Simulation summary

Crystal  Symmetry  Case  Functional  Result
PbSiCS  R3m  sheet, 2 layers  r2SCAN  hole eff. mass (directional harmonic avg.) 0.461 mₑ
CoAg3Al6  P3m1  Pb substituting for Al (next to 1 Co), 1 in 18  PET-OMat-S (machine-learned potential)  substitution energy E_sub 1.3 eV
Ti₃Co₂NiGeSi₂  Pm  -  PBE  E_f -0.7 eV atom⁻¹
yttrium tantalate (YTaO₄)  P2₁  (1 0 0) surface plane, 10.2 Å thick film  HSE06@PBE  VBM depth below vacuum 8.0 eV
PtSeTe  P3m1  sheet, 3 layers  LDA  theoretical band gap 0.0 eV
MoTi₃S₈  Cmmm  -  PBEsol  average DOS within approximately ±0.4 eV of the Fermi level 0.505 states/eV per atom
CaHgBi  F4̄3m  Zn_Hg defect, on 1 of 8 sublattice sites  PBEsol  average DOS within approximately ±0.4 eV of the Fermi level 0.535 states/eV per atom
rock-salt titanium carbide  -  (1 1 0) surface plane, 15.3 Å thick film  vdW-DF2  average DOS within approximately ±0.2 eV of the Fermi level 0.335 states/eV per atom